Simulation summary

compound  system  theory  remark  segregation energy from a substitutional site in bulk Rh (negative if bound) (most stable site) [eV]
Ni solute atom at the [1-10]-axis Σ11 symmetric tilt CSL boundary on the (113) plane of fcc Rh  Γ = 1/0.84 atoms/nm²  PBEsol  the same calculation in r2SCAN missed its lab check  -0.10
Ni at the Rh/SiO2 coincidence phase boundary, (111) plane of Rh against the O-terminated (0001) plane of α-quartz SiO2  one solute atom per 0.81 nm², with SiO2 strained -1.5% and -1.5% to fit a 13:4 surface-cell match at 13.9° rotation  r2SCAN  not checked against measurements; an idealized interface, with no sites tried inside the SiO2  -0.50
Mn at the coincidence interface of Rh(111) with Ta-terminated WC-type TaN(0001)  one solute atom per 1.00 nm², matched at 16:13 surface cells, rotated by 13.9°, TaN strained by 1.5% and 1.5%  PBEsol  not checked against measurements; an idealized interface, with no sites tried inside the TaN  0.05